With ωB97M-V//ωB97X-D3(BJ), we obtain for the gas-phase dissociative ionization e⁻ + CH2FBr → CH2F⁺ + Br + 2 e⁻ a thermochemical onset at 0 K of 11.83 eV.
With PBE0-D3(BJ)//ωB97X-D3(BJ), we obtain for the gas-phase ion-pair formation e⁻ + nBuSH → nBu⁺ (rearranged) + SH⁻ + e⁻ (parent molecule: 1-butanethiol) (remark: not checked against measurements) a thermochemical onset at 0 K of 7.93 eV.
Calculations on the gas-phase dissociative ionization e⁻ + WOF4(NHMe2) → WOF3(NHMe2)⁺ + F + 2 e⁻ with r2SCAN-D4//ωB97X-D3(BJ) (remark: not checked against measurements) yield a thermochemical onset at 0 K of 12.16 eV.
Calculations on the gas-phase dissociative ionization e⁻ + Rh(N2) → Rh⁺ + N2 + 2 e⁻ with PBE0-D3(BJ)//ωB97X-D3(BJ) (remark: not checked against measurements; an atom's spin-orbit lowering may be too small) yield a thermochemical onset at 0 K of 8.40 eV.
Calculations on the ionizing electron–SiCl2(OH)2 collision producing SiCl2(OH) + OH⁺ + 2e in the gas phase with PBE0-D3(BJ)//ωB97X-D3(BJ) (remark: not checked against measurements) yield a thermochemical onset at 0 K of 18.37 eV.
Calculations on dissociative electron attachment to gas-phase SiH3Br yielding SiH2Br⁻ + H with r2SCAN-D4//ωB97X-D3(BJ) (remark: not checked against measurements) yield a thermochemical onset at 0 K of 1.83 eV.
Calculations on the gas-phase ion-pair formation e⁻ + InMe2(CH2Ph) → InMe(CH2Ph)⁺ + CH3⁻ + e⁻ with B2GP-PLYP-D3(BJ)//ωB97X-D3(BJ) (remark: not checked against measurements) yield a thermochemical onset at 0 K of 8.35 eV.
Calculations on the dissociation of an isolated WO2Cl molecule into WO2 and Cl⁻ upon capture of a free electron with r2SCAN-D4//ωB97X-D3(BJ) (remark: not checked against measurements) yield a thermochemical onset at 0 K of 1.40 eV.
With PBE0-D3(BJ)//ωB97X-D3(BJ), we obtain for dissociative electron attachment to gas-phase SiHF3 yielding SiF3⁻ + H (remark: not checked against measurements) a thermochemical onset at 0 K of 1.75 eV.
With PBE0-D3(BJ)//ωB97X-D3(BJ), we obtain for the gas-phase dissociative ionization e⁻ + AlH2(NHtBu) → AlH2⁺ + NHtBu + 2 e⁻ (remark: not checked against measurements) a thermochemical onset at 0 K of 11.37 eV.
Calculations on the gas-phase dissociative ionization e⁻ + C6H5F → Ph + F⁺ + 2 e⁻ (parent molecule: fluorobenzene) with ωB97M-V//ωB97X-D3(BJ) yield a thermochemical onset at 0 K of 22.95 eV.
Calculations on the gas-phase dissociative electron attachment e⁻ + Hdmpd → dmpd + H⁻ (parent molecule: 2,4-dimethyl-1,3-pentadiene, dmpd: 2,4-dimethylpentadienyl radical) with CCSD(T)//ωB97X-D3(BJ) (remark: not checked against measurements) yield a thermochemical onset at 0 K of 2.87 eV.